Simulation summary

Calculations on La2YAs3 (P-3m1) with r2SCAN+rVV10 yield a CIE L* of 64, an a* coordinate in CIELAB color space of 3, a b* of 0.00 and a CIELAB chroma C* of 3.